Calculated properties

We ran r²SCAN+rVV10 on F-covered Au(111) at a coverage of 13.7 F atoms/nm², starting from the clean surface (0.87 nm² cell) (remark: a rebuilt layer, which a real surface needn't reach; from a provisional projection) and found that its mean ICOHP before the modification step for the back bonds to gold that remain intact, at a lifted surface gold atom bonded to 4 of the added fluorine atoms is -0.74 eV and its mean ICOHP of unbroken backbonds to Au after surface modification (lifted surface Au bound to 4 of the added F atoms) is -0.09 eV.